DFT results

DFT (r2SCAN) gives Rh2LiGe (space group Fm-3m, no. 225) an imaginary part of the interband dielectric function at 3 eV of 9.9 and an imaginary part of the interband dielectric function at 5 eV of 6.9. DFT (r2SCAN) gives Zn4IrY5 (space group P4/mmm, no. 123) an imaginary part of the interband dielectric function at 0.5 eV of 44, an imaginary part of the interband dielectric function at 0.75 eV of 16, an imaginary part of the interband dielectric function at 1 eV of 13, an imaginary part of the interband dielectric function at 1.25 eV of 16, an imaginary part of the interband dielectric function at 1.5 eV of 20 and an imaginary part of the interband dielectric function at 2 eV of 14. DFT (r2SCAN) gives BiZr8 (space group I4/mmm, no. 139) an imaginary part of the interband dielectric function at 3 eV of 16 and an imaginary part of the interband dielectric function at 5 eV of 8.0. DFT (r2SCAN) gives PtV2TaN (space group P4/mmm, no. 123) an imaginary part of the interband dielectric function at 0.5 eV of 32, an imaginary part of the interband dielectric function at 0.75 eV of 27, an imaginary part of the interband dielectric function at 1 eV of 29, an imaginary part of the interband dielectric function at 1.25 eV of 31, an imaginary part of the interband dielectric function at 1.5 eV of 28 and an imaginary part of the interband dielectric function at 2 eV of 25.